First-principles data

With r²SCAN, we obtain for ZnPd$_4$La$_2$As$_3$ in P$\bar{4}$m2, no. 115 a nearest neighbours (Pd–As) of 2.47 Å, a nearest neighbours (Pd–Zn) of 2.51 Å and a nearest neighbours (La–As) of 3.27 Å.

With r²SCAN, we obtain for Ca3Mn3N5 in P-1 a nearest neighbours (Mn–N) of 1.78 Å and a nearest neighbours (Ca–N) of 2.36 Å.

With r²SCAN+U, we obtain for MoTaMg$_2$O$_6$ in P2$_1$/m, no. 11 a nearest neighbours (Ta–O) of 1.95 Å, a nearest neighbours (Mg–O) of 1.99 Å and a nearest neighbours (Mo–O) of 2.10 Å.

Calculations on NiAg$_2$O$_2$ in C2/m, no. 12 with r²SCAN yield a nearest neighbours (Ni–O) of 1.89 Å and a nearest neighbours (Ag–O) of 2.44 Å.

With r²SCAN, we obtain for Ca3ZnO4 in Pmn21 a nearest neighbours (Zn–O) of 2.04 Å and a nearest neighbours (Ca–O) of 2.16 Å.

With r²SCAN, we obtain for Sn$_2$Zn$_2$YbBa in P$\bar{3}$m1, no. 164 a nearest neighbours (Zn–Sn) of 2.73 Å, a nearest neighbours (Yb–Zn) of 3.06 Å and a nearest neighbours (Ba–Sn) of 3.61 Å.

With r²SCAN, we obtain for V5W2Fe in I4/mmm a nearest neighbours (V–Fe) of 2.59 Å, a nearest neighbours (V–V) of 2.59 Å and a nearest neighbours (V–W) of 2.62 Å.

With r²SCAN, we obtain for HgPd$_4$Li$_2$Ge in R$\bar{3}$m, no. 166 a nearest neighbours (Pd–Ge) of 2.46 Å, a nearest neighbours (Li–Pd) of 2.57 Å and a nearest neighbours (Pd–Hg) of 2.75 Å.

With r²SCAN, we obtain for Co$_3$CrZr$_2$ in R$\bar{3}$m, no. 166 a nearest neighbours (Cr–Co) of 2.49 Å and a nearest neighbours (Zr–Co) of 2.91 Å.

With r²SCAN, we obtain for Al$_5$Mg$_7$Sr in Imm2, no. 44 a nearest neighbours (Al–Al) of 2.80 Å, a nearest neighbours (Mg–Al) of 2.88 Å, a nearest neighbours (Mg–Mg) of 2.92 Å and a nearest neighbours (Sr–Mg) of 3.47 Å.

With r²SCAN, we obtain for PtCr$_4$W in F$\bar{4}$3m, no. 216 a nearest neighbours (Cr–Cr) of 2.35 Å, a nearest neighbours (Cr–Pt) of 2.79 Å and a nearest neighbours (W–Cr) of 2.79 Å.

With r²SCAN, we obtain for AgCu$_3$ in C2/m, no. 12 a nearest neighbours (Cu–Cu) of 2.47 Å and a nearest neighbours (Cu–Ag) of 2.60 Å.

With r²SCAN, we obtain for RhRuSrSi$_2$ in I$\bar{4}$m2, no. 119 a nearest neighbours (Rh–Si) of 2.37 Å, a nearest neighbours (Ru–Si) of 2.37 Å and a nearest neighbours (Sr–Si) of 3.30 Å.

Calculations on BaMg2MnH8 in P42/mmc with r²SCAN yield a nearest neighbours (Mn–H) of 1.62 Å, a nearest neighbours (Mg–H) of 1.95 Å and a nearest neighbours (Ba–H) of 2.66 Å.

Calculations on RuOF in P21/c with r²SCAN yield a nearest neighbours (Ru–O) of 1.91 Å and a nearest neighbours (Ru–F) of 2.11 Å.

With r²SCAN, we obtain for InHg$_2$Li$_8$ in R$\bar{3}$m, no. 166 a nearest neighbours (Li–Hg) of 2.76 Å, a nearest neighbours (Li–Li) of 2.78 Å and a nearest neighbours (Li–In) of 2.86 Å.